Ag3Mg (space group I4/mmm), Cu_Mg, site fraction 1/8 by PBEsol => density of states N(E) averaged over approximately EF ± 0.4 eV 0.287 states/eV per atom
NiCo5Fe6 (space group Pmmm), Zn_Co (site 3 of 3), 20% Zn doping by r2SCAN => density of states N(E) averaged over approximately EF ± 0.4 eV 0.643 states/eV per atom, spin polarization around the Fermi energy -57.29 %, total magnetic moment per cell 25.91 μB, largest single-site spin moment (m_max) 3.105 μB
NbTiHf2N4 (space group P2/m), Bi_Hf (site 2 of 2), site fraction 1/8 by PBE => density of states N(E) averaged over approximately EF ± 0.4 eV 0.391 states/eV per atom
NiTiSi4 (space group R-3m), Al_Ni, site fraction 1/4 by PBEsol => density of states N(E) averaged over approximately EF ± 0.4 eV 0.485 states/eV per atom
Ti6BSi2 (space group P-62m) by r2SCAN => density of states N(E) averaged over approximately EF ± 0.4 eV 0.586 states/eV per atom
Si4Ge3C (space group P-43m) by rSCAN => density of states N(E) averaged over approximately EF ± 0.4 eV 0.059 states/eV per atom
CaSb2 (space group P2_1/m), V_Sb^× (8-fold site), periodic cell with 24 atoms by r2SCAN => density of states N(E) averaged over approximately EF ± 0.4 eV 0.256 states/eV per atom
Zr2InScN4 (space group R3m), V_Zr^× (site 2 of 2), periodic cell with 32 atoms by r2SCAN+rVV10 => density of states N(E) averaged over approximately EF ± 0.4 eV 0.122 states/eV per atom
PdSe2 (space group Pbca), V_Se^×, periodic cell with 24 atoms by rev-vdW-DF2 => density of states N(E) averaged over approximately EF ± 0.4 eV 0.593 states/eV per atom
NbTaN (space group P31m), Sb_Ta, 16.7% Sb doping by r2SCAN => density of states N(E) averaged over approximately EF ± 0.4 eV 0.364 states/eV per atom
InNb4C3 (space group P6_3/mmc) by revTPSS => density of states N(E) averaged over approximately EF ± 0.4 eV 0.273 states/eV per atom
ordered Hf0.2Zr0.8N (space group C2/m), V_Zr^× (site 2 of 2), periodic cell with 30 atoms by r2SCAN => density of states N(E) averaged over approximately EF ± 0.4 eV 0.264 states/eV per atom